Compound & Symmetry & Case & Functional & Remark & Surface energy per unit area [J m⁻²] & experiment \\
\hline
hcp nickel (11-20) & - & film 4.9 angstroms in thickness & DFT (PBEsol) & - & 2.7 & Ni (Fm-3m): mean surface energy 1.82 J/m² \\
C3A (101) & I4/mmm, No. 139 & film 7.2 angstroms in thickness & HISS & doubtful: it includes the strain energy of another functional's geometry & 1.0 & - \\
Ru₂WSi (110) & P4/mmm, No. 123 & film 6.0 angstroms in thickness & hybrid DFT (HSE06) & doubtful: it includes the strain energy of another functional's geometry & 2.9 & - \\
Fe2Pd3Ni & C2/m & (100) surface, 11.8 Å film & PET-OMat-S (machine-learned potential) & - & 1.8 & - \\
hexagonal gallium monophosphide (11-20) & - & film 5.7 angstroms in thickness & DFT (PBEsol) & - & 0.8 & GaP (zinc-blende, F-43m): surface energy 1.9 J/m² ((110) face) \\
trigonal InNa₃Cl₆ (0001) & - & film 18.5 angstroms in thickness & r2SCAN+D4 & - & 0.2 & - \\
MoW₃ (100) & I4/mmm, No. 139 & film 4.5 angstroms in thickness & hybrid DFT (HSE06) & doubtful: it includes the strain energy of another functional's geometry & 3.4 & - \\
InCdAgSe₃ (010) & Cm, No. 8 & film 8.5 angstroms in thickness & vdW-DF3-opt2 & doubtful: it includes the strain energy of another functional's geometry & 0.4 & - \\
Ru2CoAl3 & P4/mmm & (101) surface, 13.9 Å film & DFT (PBEsol) & - & 2.8 & - \\
Co₂NbMg (110) & P4/mmm, No. 123 & film 4.3 angstroms in thickness & DFT (PBEsol) & - & 1.8 & - \\
Cd₃STe₂ (11-20) & P3m1, No. 156 & film 6.6 angstroms in thickness & PET-OMAD-S (machine-learned potential) & - & 0.3 & - \\
Pd₃Ti₃Ge₂Si (10-10) & P-62m, No. 189 & film 5.7 angstroms in thickness & AM05 & doubtful: it includes the strain energy of another functional's geometry & 2.2 & - \\
Al₃V₄ (100) & I4/mmm, No. 139 & film 4.7 angstroms in thickness & HISS & doubtful: it includes the strain energy of another functional's geometry & 2.5 & - \\
Au₃Pt (11-20) & R-3m, No. 166 & film 7.1 angstroms in thickness & DFT (PBEsol) & - & 1.5 & - \\
L12 Rh₃V (311) & - & film 5.7 angstroms in thickness & r2SCAN+D3(BJ) & doubtful: it includes the strain energy of another functional's geometry & 3.3 & - \\
Nb6CP2 & C2/m & (110) surface, 12.7 Å film & DFT (PBEsol) & - & 2.9 & - \\
InCdTiCl6 & P312 & (11-20) surface, 9.9 Å film & HSEsol & doubtful: it includes the strain energy of another functional's geometry & 0.2 & - \\
GaIn₂As₃ (110) & C222₁, No. 20 & film 11.3 angstroms in thickness & DFT (PBEsol) & - & 0.8 & - \\
CoCr2Se4 & C2/m & (110) surface, 6.8 Å film & MACE-MPA-0 (machine-learned potential) & - & 0.5 & - \\
HgCd₂O₃ (11-20) & R-3m, No. 166 & film 5.1 angstroms in thickness & DFT (r2SCAN) & - & 0.8 & - \\
PtFeMnTi (110) & F-43m, No. 216 & film 8.5 angstroms in thickness & DFT (LDA) & doubtful: it includes the strain energy of another functional's geometry & 2.4 & - \\
NiNb (101) & P4/mmm, No. 123 & film 13.2 angstroms in thickness & PET-OMat-S (machine-learned potential) & - & 2.0 & - \\
rhodium diantimonide (001) & P2₁/c, No. 14 & film 9.0 angstroms in thickness & hybrid DFT (HSE06) & doubtful: it includes the strain energy of another functional's geometry & 1.0 & - \\
Ga₅P₂Sb₃ (100) & Imm2, No. 44 & film 8.3 angstroms in thickness & r2SCAN+D3(BJ)-ATM & - & 0.7 & - \\